Simulation summary

We ran r²SCAN+rVV10 on K2Ce2HfS6 (space group C2/m, no. 12) and found that its b-axis hole effective mass is 25 m0 and its hole effective mass along a is 32 m0. We ran DFT-r2SCAN on Sr4Cu3Ag (space group Pmm2, no. 25) and found that its (ρλ)_max (worst transport axis) is 32.0 ×10⁻¹⁶ Ω m². When CuAgAu (space group C2/m, no. 12) is calculated with DFT-r2SCAN, the interband part of Im ε(ω) at a photon energy of 0.5 eV is 81, the interband part of Im ε(ω) at a photon energy of 0.75 eV is 44, the interband part of Im ε(ω) at a photon energy of 1 eV is 19, the interband part of Im ε(ω) at a photon energy of 1.25 eV is 8.2, the interband part of Im ε(ω) at a photon energy of 1.5 eV is 4.2 and the interband part of Im ε(ω) at a photon energy of 2 eV is 4.4. We ran DFT-r2SCAN on CoRh2Ir9 (space group P4/mmm, no. 123) and found that its Co spin moment magnitude (with SOC) is 1.96 μB. We ran DFT-r2SCAN on Ti4Mo2Ga3C3 (space group C2/c, no. 15) and found that its Mo–C nearest-neighbor distance is 2.06 Å, its Ti–C nearest-neighbor distance is 2.10 Å and its Mo–Ga nearest-neighbor distance is 2.76 Å. We ran DFT-r2SCAN on NiPd4 (space group I4/mmm, no. 139) and found that its net magnetization is 0.36 T and its spin polarization of the density of states at the Fermi level is -63 %. When ZrPtAgIn (space group F-43m) is calculated with DFT-r2SCAN, the interband part of Im ε(ω) at a photon energy of 3 eV is 16 and the interband part of Im ε(ω) at a photon energy of 5 eV is 13. We ran DFT-r2SCAN on Mg2HgZnS4 (space group I-42m) and found that its E(VB) − E(VB−1) is 0.00 eV. When YIr2AlB (space group Cmcm, no. 63) is calculated with DFT-r2SCAN, the Y 4d PDOS per atom integrated over occupied states is 2.0, the Y 4d-band center vs. EF (occupied states) is -2.77 eV, the Ir 5d PDOS per atom integrated over occupied states is 8.0, the Ir 5d-band center vs. EF (occupied states) is -3.25 eV, the Al 3p PDOS per atom integrated over occupied states is 2.2 and the Al 3p-band center vs. EF (occupied states) is -3.38 eV. When RaSbO2Br (space group Cmcm, no. 63) is calculated with DFT-r2SCAN, the avg. Bader charge (Ra) is 1.64 e, the avg. Bader charge (Sb) is 1.85 e, the avg. Bader charge (O) is -1.34 e and the avg. Bader charge (Br) is -0.81 e. We ran r²SCAN+rVV10 on HfS3 (space group Cmcm) and found that its hydrostatic pressure coefficient of the energy gap is -65.4 meV/GPa, its calculated bandgap volume deformation potential αV is 2.35 eV, its calculated volume deformation potential of the minimum direct band gap is 2.35 eV and its modulus of hydrostatic compression is 35.9 GPa. When SrRh2Sb2 (space group C2/m) is calculated with DFT-r2SCAN, the enthalpy of formation is -0.77 eV atom⁻¹. We ran DFT-HSE06 on Fe2SbTe3 (space group Pm, no. 6) and found that its calculated bandgap energy is 0.00 eV. We ran r²SCAN+rVV10 on C18H10O4 (space group P-1, no. 2) and found that its DOS effective mass md* of the conduction band is 2.5 m0, its effective DOS Nc (T = 300 K) is 1e+20 per cm³, its energy difference between the first and second conduction bands is 1.12 eV, its effective hole mass is 1.0 m0, its valence band DOS mass is 2.6 m0 and its effective valence band density of states (300 K) is 1.1e+20 per cm³. We ran DFT-r2SCAN on SrPd2GeSi (space group I4mm) and found that its Sr 4d contribution to N(EF) in states per eV per Sr atom is 0.51, its Pd 4d contribution to N(EF) in states per eV per Pd atom is 0.38, its Ge 4s contribution to N(EF) in states per eV per Ge atom is 0.049, its Ge 4p contribution to N(EF) in states per eV per Ge atom is 0.57 and its Si 3p contribution to N(EF) in states per eV per Si atom is 0.55. When Nd2W2O9 (space group P21/c, no. 14) is calculated with DFT-r2SCAN, the avg. Bader charge (Nd) is 2.31 e, the avg. Bader charge (W) is 3.11 e and the avg. Bader charge (O) is -1.20 e. We ran r²SCAN+U on Tl2Ra2Cu2HgO8 (space group I4mm) (remark: One compound that might be among its lowest competing phases, Ra8Cu4Hg4O17 (structure by analogy, space group C2/m, with 33 atoms in its primitive cell), went uncalculated, so the energy above the hull may be too low) and found that its energy above hull (E_hull) is 42 meV atom⁻¹. We ran r²SCAN+U on Ag2Ni(BO3)2 (space group C2/m, no. 12) and found that its zz component of the Ag electric-field-gradient tensor in its principal axis system is -5.84 ×10²¹ V/m², its electric field gradient asymmetry η at the silver nucleus is 0.09, its zz component of the Ni electric-field-gradient tensor in its principal axis system is 0.99 ×10²¹ V/m², its electric field gradient asymmetry η at the nickel nucleus is 0.91, its size of the Ni NMR quadrupolar coupling CQ is 3.89 MHz and its highest NQR transition frequency for Ni is 2.20 MHz. We ran r²SCAN+rVV10 on Tl2CeBr2Cl4 (space group C2/m, no. 12) and found that its zz component of the Tl electric-field-gradient tensor in its principal axis system is -3.44 ×10²¹ V/m², its electric field gradient asymmetry η at the thallium nucleus is 0.88, its zz component of the Ce electric-field-gradient tensor in its principal axis system is -5.62 ×10²¹ V/m², its electric field gradient asymmetry η at the cerium nucleus is 0.77, its zz component of the Br electric-field-gradient tensor in its principal axis system is 3.84 ×10²¹ V/m² and its electric field gradient asymmetry η at the bromine nucleus is 0.11. When Ca3Ag3Sb2As (space group P-62m, no. 189) is calculated with DFT-r2SCAN, the interband part of Im ε(ω) at a photon energy of 0.5 eV is 2.1, the interband part of Im ε(ω) at a photon energy of 0.75 eV is 2.1, the interband part of Im ε(ω) at a photon energy of 1 eV is 2.2, the interband part of Im ε(ω) at a photon energy of 1.25 eV is 4.3, the interband part of Im ε(ω) at a photon energy of 1.5 eV is 9.6 and the interband part of Im ε(ω) at a photon energy of 2 eV is 9.7. When Rb2BaPuO5 (space group Immm, no. 71) is calculated with r²SCAN+U, the calculated minimum direct band gap is 1.45 eV and the calculated E_gap with SO coupling is 1.32 eV. When Sr7LaFe8O24 (space group Pm-3m, no. 221) is calculated with r²SCAN+U, the magnetic moment is 0.82 μB/atom. When Lu2Ni2Al (space group Immm) is calculated with DFT-r2SCAN, the volume-normalized absorption cross section of a small nanosphere in water (400–700 nm) is 19 μm²/μm³ and the volume-normalized absorption cross section of a small nanosphere in water (700–1350 nm) is 5.5 μm²/μm³. When NiCu2 (space group C2/m, no. 12) is calculated with DFT-r2SCAN, the (ρλ)_max (worst transport axis) is 13.5 ×10⁻¹⁶ Ω m².